1. La2Sn [P63/mmc], (10-10) surface, 19.7 Å film: optB88-vdW (remark: doubtful: it includes the strain energy of another functional's geometry) γ_surf 1.02 J m-2
2. (1 0 0) θ-aluminum oxide surface [C2/m, no. 12], 22.9 Å slab: GGA-PBEsol conduction band minimum below the vacuum level 2.50 eV; vs measured: Al2O3 (phase not stated): electron affinity = 1 eV
3. MgO, (0001) film, about 11 Å thick, with Zn for the outermost Mg: GGA-PBE average nearest-neighbour interatomic distance 2.034 Å, out-of-plane distance between the outermost atoms 8.591 Å, nearest-neighbour distance from a substitution site to the rest of the slab 2.034 Å
4. GeSi3C3Sn [Cm, no. 8]: GGA-PBEsol bulk modulus K 150 GPa